Formula, Space group, Functional, Remark, Elastic stiffness coefficient c44 [GPa], Poisson's ratio (Voigt–Reuss–Hill average), Longitudinal sound velocity vl (polycrystalline) [km s⁻¹], Transverse wave speed cT in a polycrystalline solid [km s⁻¹], Elastic-constant Debye temperature TD [K]
ErPt2Zn3, P6/mmm, PET-OMat-S (machine-learned potential), -, 44.12, 0.332, 3.879, 1.947, 251.4
CuAgSb2N4, I-4, PBEsol, -, 43.22, 0.390, 5.029, 2.133, 296.8
Co2PtAl3, P3m1, SevenNet-0 (machine-learned potential), -, 35.21, 0.361, 5.104, 2.378, 327.0
Lu2Mn2O3Se2, I4/mmm, PET-OMat-S (machine-learned potential), not the ground state, 0.46, 0.410, 3.770, 1.472, 194.1